{"formula": "AuSrSb", "sg": "P63/mmc", "xc": "r²SCAN+rVV10", "quadrupole coupling size (Au) [MHz]": 527, "highest NQR line (Au) [MHz]": 263, "quadrupole coupling size (Sb) [MHz]": 297, "highest NQR line (Sb) [MHz]": 89.0}
{"formula": "AlCrV6", "sg": "Pm-3", "xc": "r2SCAN", "mean spins by Hirshfeld partitioning (Cr) [μB]": 1.81}
{"formula": "Ga3ZnON3", "sg": "P1", "case": "fluorine dopant on an oxygen site, site 1a at 0.48 0.48 0.7, in equilibrium with the phases into which the crystal would decompose", "xc": "r²SCAN with HSE06 band edges", "formation energy with Fermi level in mid gap [eV]": 0.30}
{"formula": "CuKO", "sg": "I4/mmm", "case": "hole carriers", "xc": "HSE06+SOC", "Seebeck coefficient at 600 K (doping 1e+18 per cm³) [μV/K]": 792, "Seebeck coefficient at 600 K (doping 1e+19 per cm³) [μV/K]": 593, "Seebeck coefficient at 600 K (doping 1e+20 per cm³) [μV/K]": 397, "Seebeck coefficient at 600 K (doping 1e+21 per cm³) [μV/K]": 212}
{"formula": "Co4CeB4", "sg": "P42/nmc", "xc": "r²SCAN+SOC", "magnetic anisotropy constant [MJ/m³]": -0.11, "magnetic anisotropy energy [meV per magnetic atom]": -0.015}
{"formula": "ordered Sr0.5Ca0.5AuP", "sg": "P-3m1", "case": "Mössbauer signal from 197Au nuclei", "xc": "r2SCAN", "quadrupole splitting (Au) [mm/s]": 5.70, "field gradient Vzz (Au) [×10²¹ V/m²]": 53.7, "field gradient's asymmetry (Au)": 0.00}
{"formula": "Pd3FeSc4", "sg": "P4/mmm", "xc": "r2SCAN", "mean spins with what they induce (Fe) [μB]": 1.23}
{"formula": "ScMn2O6", "sg": "P-31m", "xc": "HSE06", "calculated band gap [eV]": 0.32}
{"formula": "MgSnN2", "sg": "Pna21", "case": "N on Sn's site, in equilibrium with the phases into which the crystal would decompose", "xc": "r²SCAN with HSE06 band edges", "formation energy with Fermi level at valence band top (charge +2) [eV]": 4.19}
{"formula": "Sr2Ag3AuIn4", "sg": "P-4m2", "case": "197Au Mössbauer spectrum", "xc": "r2SCAN", "quadrupole splitting (Au) [mm/s]": 0.29, "field gradient Vzz (Au) [×10²¹ V/m²]": 2.78, "field gradient's asymmetry (Au)": 0.00}
{"formula": "colquiriite-type GaCaLiF6", "case": "CB electrons", "xc": "HSE06+SOC", "highest power factor over relaxation time (900 K) [×10¹⁰ W/(m K² s)]": 16}
{"formula": "ScKO2", "sg": "R-3m", "case": "scandium self-interstitial, in the growth that favours it most", "xc": "r²SCAN with HSE06 band edges", "remark": "further charges may be stable", "formation energy with Fermi level at valence band top (charge +3) [eV]": -4.72, "formation energy with Fermi level at valence band top (charge +2) [eV]": -0.48, "formation energy with Fermi level at valence band top (charge +1) [eV]": 3.17}